DFT results

When rutile HfO2 ((001)-plane biaxial strain: +1%) is calculated with PBEsol, the total energy per atom referenced to zero strain is 2.687 meV per atom and the average in-plane stress (σ_xx + σ_yy)/2 (tensile > 0) is 3.745 GPa. We ran HSE06 on orthorhombic FeNiCo2Ge8 (space group Immm) and found that its ΔH_f is 0.2 eV/atom.